Calculated properties

[r²SCAN] (110)-oriented cubic SrNiO₃ surface: work function Φ = 6.14 eV